Computed values

Compound; Symmetry; Method; Result
In₃NP₂; P3m1; r²SCAN; "isotropic shear modulus μ (Hill approximation) 34.44 GPa; modulus of elasticity (Hill average) 90.27 GPa; C11 128.4 GPa; C12 54.36 GPa; C13 48.16 GPa; C33 159.2 GPa"
Sr3Mg2Ag2Sb4; P-3m1; PBEsol; "isotropic shear modulus μ (Hill approximation) 28.68 GPa; modulus of elasticity (Hill average) 71.06 GPa; C11 99.82 GPa; C12 37.93 GPa; C13 22.87 GPa; C33 59.70 GPa"
TaNbWRu3; P4mm; PET-MAD-S 1.6 (machine-learned potential); "isotropic shear modulus μ (Hill approximation) 44.04 GPa; modulus of elasticity (Hill average) 123.6 GPa; C11 332.3 GPa; C12 106.9 GPa; C13 187.9 GPa; C33 290.1 GPa"
Rh7Cd; Fm-3m; PET-OMat-S (machine-learned potential); "isotropic shear modulus μ (Hill approximation) 110.1 GPa; modulus of elasticity (Hill average) 281.0 GPa; C11 308.2 GPa; C12 159.8 GPa; C44 143.4 GPa; VRH Poisson's ratio 0.276"